orthorhombic V2TaSi6 [C222, orthorhombic]; LDA (remark: doubtful: it includes the strain energy of another functional's geometry); E_f: -0.55 eV/atom
rhombohedral InLuSe2 [R3m, rhombohedral], biaxially strained by -1% in the (0001) plane; HSE06; strain perpendicular to the (0001) plane: 0.555 %
tetragonal Al5Ni4Ti [P4/mmm, tetragonal], cell parameters taken from CoNi4Al5; HSE06; calculated energy band gap: 0.00 eV
monoclinic Ag2AcBSe2S2 [C2, monoclinic]; SevenNet-0 (machine-learned potential); Voigt–Reuss–Hill shear modulus: 18.60 GPa; aggregate Young's modulus Y (VRH): 50.02 GPa; largest normal-mode wavenumber at the simulation cell's Brillouin-zone center: 570.4 cm⁻¹; mixing enthalpy with respect to I222 AcAg2BS4 and I222 AcAg2BSe4: 2.481 meV/atom; Poisson's ratio (Voigt–Reuss–Hill average): 0.345; longitudinal acoustic velocity (polycrystalline average): 3.496 km/s
α-CaF2, -0.75% [110] uniaxial strain; r2SCAN; elastic strain energy: 0.246 meV/atom; uniaxial stress σ (positive in tension): -0.781 GPa
Cs2HgGeS4 [C2]; PET-OMat-S (machine-learned potential); E_f: -0.75 eV/atom
tetragonal Ga3CuAs2Se2 [P-4m2, tetragonal]; LDA (remark: without LO-TO splitting); highest-frequency Γ mode without LO–TO splitting: 281 cm⁻¹
trigonal SnNa2F6 [P-31m, trigonal], cell parameters taken from Na2TiF6; r2SCAN; ε(0): 4.6